DFT results

- GaInZnO4 in R3m, Li(Ga): r²SCAN Bader charge of the Li atom (defect charge -2) 0.90 e
- a-SiBCN containing 8 at.% H (Si28B24N54C8H10 cell), reaction B-N + HF → B-F + H-N of one molecule with one B-N bond, for one representative 1.43 Å B–N bond, attacked B coordinated by 3 N, leaving N by 3 B, at 111° and 123° to the breaking bond: r²SCAN on r²SCAN+rVV10 geometries (remark: not checked against measurements; the glass is a bond-switching model; this glass's gap and easiest reactions may be those of defects) energy of the molecule beside the bond before it reacts (relative to the free gas and the empty glass) -0.70 eV
- gas-phase dissociative electron attachment e⁻ + SnEtCl2 → SnEtCl + Cl⁻: r²SCAN-D4//ωB97X-D3(BJ) (remark: not checked against measurements) thermochemical threshold energy at 0 K -0.73 eV
- aqueous oxidation of the Si-Si bond of SiH3-SiH3 (a cluster model of silicon) by H2O2 with H3O⁺, one-step oxidation mechanism, with 3 additional explicit waters, etchant as a preformed complex at 1 M: PBE0-D3(BJ)/SMD//B3LYP-D4 (remark: this method missed its lab check) Gibbs energy of the reactant complex relative to the separated reactants (25 °C) 22.1 kJ/mol, Gibbs energy of the transition state relative to the separated reactants (2 Si-O bonds form, Si-Si breaks, O-O breaks and 3 H transfers, 25 °C) 116.4 kJ/mol, Gibbs energy of the product complex relative to the separated reactants (25 °C) -467.0 kJ/mol